Calculations on a Br atom (in Br3Ti; bonded to Ti, and to Si of the surface; one of 2 alike) of reacted TiBr4 (split into Br3Ti (on Co and Si) and Br (on Co and Si)) on bare CoSi2(111), ending in a Si-Co-Si trilayer (coverage 0.91 per nm²) with PBEsol ΔSCF on r2SCAN+rVV10 geometries (remark: its lab check passed, but had no case like this; other products may be lower) yield a core-level Br 3d5/2 binding energy (from the Fermi level, calibrated to one measured line) of 68.88 eV.
With r2SCAN ΔSCF on r2SCAN+rVV10 geometries, we obtain for a Br atom (bonded to Zn of the surface; accepting 2 H bonds from S) of reacted HBr (split into Br (on Zn) and H (on S)) on sphalerite-type ZnS(110) with one H2S for each top-layer Zn, one third of them dissociated into SH and H (coverage 0.82 per nm²) (remark: its lab check passed, but had no case like this; the surface is metastable, as it has a lower form; other products may be lower) a core-level Br 3d5/2 binding energy (from the vacuum level of the adsorbate-free surface, calibrated to one measured line) of 73.27 eV.
Calculations on a Br atom (bonded to Si) of intact adsorbed SiBr4 on (0001) face of ruthenium with 25% of its hcp hollows filled by oxygen in a 2×2 superstructure (coverage 0.99 per nm²) with RPBE ΔSCF on r2SCAN+rVV10 geometries (remark: its lab check passed, but had no case like this; at best metastable, as a reacted form is lower) yield a core-level Br 3d5/2 binding energy (from the Fermi level, calibrated to one measured line) of 69.37 eV.
Calculations on a Br atom (bonded to Hf of the surface; accepting an H bond from O) of reacted SiBr4 (split into Br3Si (on O) and Br (on Hf)) on am-HfO2 with a surface OH concentration of 6.7 per nm² (coverage 0.84 per nm²) with PBEsol ΔSCF on r2SCAN+rVV10 geometries (remark: its lab check passed, but had no case like this; one small patch, and a learned potential made the glass; other products may be lower) yield a core-level Br 3d5/2 binding energy (from the vacuum level of the adsorbate-free surface, calibrated to one measured line) of 72.82 eV.